Sn-doped polar orthorhombic ZrO₂ (Pca2₁) with Sn on 18.8% of cation sites, fully relaxed, one Zr₂₆Sn₆O₆₄ SQS, uniform switching through the tetragonal P4_2/nmc structure | PBEsol (remark: the same calculation in r2SCAN+rVV10 missed its lab check; real films switch at far lower fields) | intrinsic switching field from the maximum slope of the energy path, forward: 10.0 MV/cm | homogeneous-switching coercive field from the path's steepest slope, backward: 8.3 MV/cm
wurtzite AlN containing 16.7 at.% boron relative to total cations, (0001) thin film, in-plane biaxial strain -3%, one Al₄₀B₈N₄₈ quasirandom supercell, homogeneous ferroelectric switching along the path through the planar h-BN-like configuration | PBEsol (remark: the same calculation in r2SCAN+rVV10 missed its lab check; real films switch at far lower fields) | intrinsic switching field from the maximum slope of the energy path, forward: 48.5 MV/cm | homogeneous-switching coercive field from the path's steepest slope, backward: 48.2 MV/cm
polar orthorhombic (Pca21) HfO2 with Sc on 6.25% of the cation sites and F on 3.12% of the anion sites, stress-free, one quasi-random Hf30Sc2O62F2 cell, uniform polarization reversal with the polar and spacer layers swapping roles | r2SCAN+rVV10 (remark: this method missed its lab check; another path to the same state is lower; real films switch at far lower fields) | intrinsic switching field from the maximum slope of the energy path, forward: 18.3 MV/cm | homogeneous-switching coercive field from the path's steepest slope, backward: 13.9 MV/cm
Ti-doped polar orthorhombic ZrO₂ (Pca2₁) with Ti on 6.25% of cation sites, (111) epitaxial film, biaxial strain of -2%, alloy modelled by one Zr₃₀Ti₂O₆₄ SQS, spatially uniform switching via a tetragonal structure | LDA (remark: the same calculation in r2SCAN+rVV10 missed its lab check; real films switch at far lower fields) | intrinsic switching field from the maximum slope of the energy path, forward: 9.7 MV/cm | homogeneous-switching coercive field from the path's steepest slope, backward: 10.3 MV/cm
wurtzite ZnO containing 58.3 at.% magnesium relative to total cations, 0 GPa, one Mg₂₈Zn₂₀O₄₈ quasirandom supercell, spatially uniform +P to −P switching through P6_3/mmc | LDA (remark: the same calculation in r2SCAN+rVV10 missed its lab check; real films switch at far lower fields) | intrinsic switching field from the maximum slope of the energy path, forward: 8.4 MV/cm | homogeneous-switching coercive field from the path's steepest slope, backward: 8.2 MV/cm
polar Pca2₁ Hf₀.₅Zr₀.₅O₂ containing Ca on 3.12% of cation sites together with compensating O-site vacancies on 1.56% of O sites, Zr₁₆Hf₁₅CaO₆₃ SQS (one configuration), (001) film strained biaxially by +1%, collective polarization reversal, anions crossing the cation planes, Pbcm-mediated | LDA (remark: the same calculation in r2SCAN+rVV10 missed its lab check; real films switch at far lower fields) | intrinsic switching field from the maximum slope of the energy path, forward: 17.1 MV/cm | homogeneous-switching coercive field from the path's steepest slope, backward: 17.1 MV/cm
polar Pca2₁ Hf₀.₅Zr₀.₅O₂ containing Sc on 6.25% of cation sites together with compensating O-site vacancies on 1.56% of O sites, zero pressure, single Hf₁₅Zr₁₅Sc₂O₆₃ SQS realization, uniform (no nucleation or domain walls) switching via Pbcm with through-plane O displacement past the cations | r2SCAN (remark: the same calculation in r2SCAN+rVV10 missed its lab check; real films switch at far lower fields) | intrinsic switching field from the maximum slope of the energy path, forward: 17.5 MV/cm | homogeneous-switching coercive field from the path's steepest slope, backward: 17.2 MV/cm
polar orthorhombic (Pca21) Hf0.5Zr0.5O2 with Y on 6.25% of the cation sites and compensating vacancies on 1.56% of the O sites, (111) film at -1% biaxial strain, one quasi-random Hf15Zr15Y2O63 cell, uniform polarization reversal through the tetragonal structure | PBEsol (remark: the same calculation in r2SCAN+rVV10 missed its lab check; probably an upper bound; real films switch at far lower fields) | intrinsic switching field from the maximum slope of the energy path, forward: 9.6 MV/cm | homogeneous-switching coercive field from the path's steepest slope, backward: 8.7 MV/cm